## IrCu [#141]
PET-OMat-S (machine-learned potential) results
Hill-averaged shear modulus GH: 84.50 GPa
E_Hill: 226.2 GPa
C11: 297.8 GPa
C12: 181.3 GPa
C13: 202.1 GPa
C33: 344.4 GPa

## Ca2CdI6 [#162]
rVV10 results
Hill-averaged shear modulus GH: 8.17 GPa
E_Hill: 21.15 GPa
C11: 34.41 GPa
C12: 11.71 GPa
C13: 10.12 GPa
C33: 23.88 GPa

## Sc3N2 [#164]
PET-OMat-S (machine-learned potential) results
Hill-averaged shear modulus GH: 66.94 GPa
E_Hill: 169.0 GPa
C11: 276.2 GPa
C12: 70.92 GPa
C13: 41.34 GPa
C33: 219.9 GPa

## BaMgZnGa2 [#119]
MACE-MPA-0 (machine-learned potential) results
Hill-averaged shear modulus GH: 22.17 GPa
E_Hill: 55.30 GPa
C11: 64.90 GPa
C12: 17.23 GPa
C13: 28.57 GPa
C33: 49.63 GPa

## LaTaAs2 [#166]
MACE-MPA-0 (machine-learned potential) results
Hill-averaged shear modulus GH: 49.86 GPa
E_Hill: 126.9 GPa
C11: 146.2 GPa
C12: 46.81 GPa
C13: 77.40 GPa
C33: 148.4 GPa

## RbScSnBr6 [#149]
MACE-MPA-0 (machine-learned potential) results
Hill-averaged shear modulus GH: 3.84 GPa
E_Hill: 10.16 GPa
C11: 21.07 GPa
C12: 12.79 GPa
C13: 6.85 GPa
C33: 7.60 GPa

## In3BP4 [#38]
PBEsol results
Hill-averaged shear modulus GH: 29.35 GPa
E_Hill: 77.85 GPa
ν_VRH: 0.326
Vickers hardness (empirical model): 4.431 GPa
isotropic aggregate VP: 4.963 km s⁻¹
transverse wave speed cT in a polycrystalline solid: 2.519 km s⁻¹

## Ba3Zn2P4 [#12]
PBEsol results
Hill-averaged shear modulus GH: 32.44 GPa
E_Hill: 80.36 GPa
ν_VRH: 0.239
isotropic aggregate VP: 4.365 km s⁻¹
transverse wave speed cT in a polycrystalline solid: 2.558 km s⁻¹
Debye temperature from elastic constants: 289.5 K

## EuLiSF [P4/nmm]
PBEsol results
Hill-averaged shear modulus GH: 37.01 GPa
E_Hill: 91.18 GPa
C11: 113.8 GPa
C12: 24.59 GPa
C13: 37.29 GPa
C33: 85.94 GPa

## Al4PN2Sb [Pm]
SevenNet-0 (machine-learned potential) results
Hill-averaged shear modulus GH: 32.68 GPa
E_Hill: 87.50 GPa
ν_VRH: 0.339
isotropic aggregate VP: 5.964 km s⁻¹
transverse wave speed cT in a polycrystalline solid: 2.946 km s⁻¹
Debye temperature from elastic constants: 391.5 K

## BiSb3Te4Br4 [#8]
MACE-MPA-0+D3(BJ) (machine-learned potential) results
Hill-averaged shear modulus GH: 8.42 GPa
E_Hill: 22.10 GPa
highest zone-center phonon frequency of the computed cell: 176.4 cm⁻¹
energy of mixing ΔE_mix (reference states: SbTeBr and BiTeBr, both in space group P21/m): 0.239 meV per atom
ν_VRH: 0.313

## W3Nb2MoRu3Ni3 [#2]
PBEsol results
Hill-averaged shear modulus GH: 115.2 GPa
E_Hill: 303.6 GPa
highest zone-center phonon frequency of the computed cell: 255.8 cm⁻¹
energy of mixing ΔE_mix (reference states: WMoRuNi and WNbRuNi, both in space group Pmmm): -3.884 meV per atom
ν_VRH: 0.317
isotropic aggregate VP: 5.752 km s⁻¹